First-principles data

- HgZn4SeTe4 (space group R3m): PBEsol ΔE$_f$ -0.37 eV per atom
- CdHgZnSe$_3$ (space group Cm, monoclinic): HSE06 ΔE$_f$ -0.64 eV per atom
- TiHfPt$_2$Se$_8$ (space group P2/m, monoclinic): rev-vdW-DF2 ΔE$_f$ -0.72 eV per atom
- ZnCd4SeSTe3 (space group Cm, no. 8): PBEsol ΔE$_f$ -0.44 eV per atom
- YGeBi (space group Cmcm): r2SCAN ΔE$_f$ -0.66 eV per atom
- Sr$_2$Cu$_3$O$_5$ (space group Immm, orthorhombic): LDA ΔE$_f$ -1.90 eV per atom
- Ba$_2$Sr$_3$Ta$_4$O$_{15}$ (space group P3m1, trigonal): HSE06 ΔE$_f$ -3.16 eV per atom
- NaPb$_4$B$_3$N$_6$ (space group Im$\bar{3}$m, cubic): WC (remark: doubtful: it includes the strain energy of another functional's geometry) ΔE$_f$ -0.11 eV per atom
- VPt$_2$S$_4$Te$_2$ (space group C2/m, monoclinic): r2SCAN (remark: doubtful: it includes the strain energy of another functional's geometry) ΔE$_f$ -0.48 eV per atom
- Hf$_3$Ir$_5$ (space group Pbam, orthorhombic): HSE06 (remark: doubtful: it includes the strain energy of another functional's geometry) ΔE$_f$ -1.01 eV per atom
- PdFe$_2$Cu$_2$Ni$_2$ (space group P$\bar{1}$, triclinic): HSE06 (remark: doubtful: it includes the strain energy of another functional's geometry) ΔE$_f$ -0.09 eV per atom
- SrMgAgSn2 (space group I-4m2): HSE06 (remark: doubtful: it includes the strain energy of another functional's geometry) ΔE$_f$ -0.45 eV per atom
- HfZrSnS$_6$ (space group R3, rhombohedral): optB88-vdW (remark: doubtful: it includes the strain energy of another functional's geometry) ΔE$_f$ -1.28 eV per atom
- Zn$_5$Se$_3$Te$_2$ (space group R3m, rhombohedral): BLYP (remark: doubtful: it includes the strain energy of another functional's geometry) ΔE$_f$ -0.65 eV per atom
- HfZrBi (space group I4mm, tetragonal): r2SCAN ΔE$_f$ -0.27 eV per atom
- Sc$_6$AlN$_7$ (space group I4/mmm, tetragonal): HSE06 ΔE$_f$ -1.93 eV per atom